Calculated properties

According to WC, BeZn3S4 (Amm2) has a calculated band gap Eg of 2.5 eV.
Measurements on Ta3Ir (Pm-3n) find a band gap of 0 eV (A15, a metal, no gap). According to HSE06 hybrid DFT, Ta3Ir (Pm-3n) has a calculated band gap Eg of 0.0 eV.
According to DD-PBE0, Li2GaScO4 (P2/m, no. 10) has a calculated band gap Eg of 6.6 eV.
At the DD-r²SCANH level, ThTl2F6 (P-62m, no. 189) shows a calculated band gap Eg of 6.1 eV.